1. Y₂Ni in C2/m, No. 12: r2SCAN bulk modulus B 52 GPa
2. Ba₂AgS₂I₂ in I4/mmm, No. 139: r2SCAN+rVV10 Ag–S nearest-neighbor distance 2.46 Å, Ba–S nearest-neighbor distance 3.22 Å, Ag–I nearest-neighbor distance 3.37 Å
3. ScNiC in P4₂/mmc, No. 131: r2SCAN lightness in the CIE L*a*b* color space 73, CIELAB a* 1, colour coordinate b* 1, C* value in CIELAB color space 2
4. ScTiCo₄ in F4̄3m, No. 216: r2SCAN partial DOS of Sc 3d states at EF per eV and Sc atom 0.54, partial DOS of Ti 3d states at EF per eV and Ti atom 0.85, partial DOS of Co 3d states at EF per eV and Co atom 0.74
5. CsRb₂ZnH₅ in I4/mcm, No. 140: r2SCAN mean net atomic charge of Cs from Bader analysis 0.78 e, mean net atomic charge of Rb from Bader analysis 0.80 e, mean net atomic charge of Zn from Bader analysis 0.60 e, mean net atomic charge of H from Bader analysis -0.60 e
6. NbCo₂Ru in P4/mmm, No. 123: r2SCAN optical reflectivity R at 450 nm 61 %, optical reflectivity R at 550 nm 62 %, optical reflectivity R at 633 nm 61 %, optical reflectivity R at 650 nm 62 %
7. HgH2SeBr2 in Cmc21: r2SCAN+rVV10 hole mass along the a-axis 1.3 m_e, m*h,∥c 2.3 m_e, hole mass along the b-axis 8.0 m_e
8. V₂MnCoIr₂Al₂ in P4̄m2, No. 115: r2SCAN+SOC magnetocrystalline anisotropy coefficient -2.63 MJ/m³, magneto-crystalline anisotropy energy E_MCA -0.43 meV per magnetic atom